Hf2NbCr2N5 (R3m) by DFT-r2SCAN -> electronic DOS in a window of about ±0.4 eV centered on the Fermi energy 0.302 states/eV per atom, spin polarization ratio near the Fermi energy 16.75 %, largest local spin magnetic moment μ<sub>spin</sub> 2.604 μ_B
Ca4RhPd3 (P4/mmm), neutral Rh vacancy, 32-atom cell by DFT-PBEsol -> electronic DOS in a window of about ±0.4 eV centered on the Fermi energy 0.388 states/eV per atom
Pt-Al compound Pt<sub>2</sub>Al<sub>3</sub> (P-3m1, No. 164) by DFT-PBEsol -> electronic DOS in a window of about ±0.4 eV centered on the Fermi energy 0.196 states/eV per atom
D019 Mn<sub>3</sub>Ga, point defect Co<sub>Ga</sub>, 1-in-6 replacement by AM05 (remark: not the ground state) -> electronic DOS in a window of about ±0.4 eV centered on the Fermi energy 1.151 states/eV per atom, spin polarization ratio near the Fermi energy -23.38 %, total spin moment m<sub>s</sub> of the cell 61.27 μ_B, largest local spin magnetic moment μ<sub>spin</sub> 3.283 μ_B
RhPt3Cu12 (P4/mmm) by N12-SX -> electronic DOS in a window of about ±0.4 eV centered on the Fermi energy 0.345 states/eV per atom
Mn-Ir compound MnIr<sub>3</sub> (I4/mmm, No. 139), point defect Mg<sub>Mn</sub>, 1-in-8 replacement by DFT-PBEsol -> electronic DOS in a window of about ±0.4 eV centered on the Fermi energy 0.862 states/eV per atom, spin polarization ratio near the Fermi energy 1.52 %, total spin moment m<sub>s</sub> of the cell 1.575 μ_B, largest local spin magnetic moment μ<sub>spin</sub> 2.581 μ_B
Ba-Au-Cu compound BaAuCu (P-6m2, No. 187) by DFT-HSE06 (remark: doubtful) -> electronic DOS in a window of about ±0.4 eV centered on the Fermi energy 0.328 states/eV per atom
Zr<sub>3</sub>IrRhAuZn<sub>3</sub> (P3, No. 143), point defect In<sub>Ir</sub>, 1-in-6 replacement by N12 -> electronic DOS in a window of about ±0.4 eV centered on the Fermi energy 0.613 states/eV per atom